Computed values

- (0001)-oriented α-quartz SiO2 taken from a bare surface of siloxane bridges to a loading of 7.0 adsorbed HBr per nm², 1.44 nm² supercell: r2SCAN+rVV10 (remark: a rebuilt layer, which a real surface needn't reach) shift of the vacuum level from the unmodified surface (against the potential deep in the slab) 0.95 eV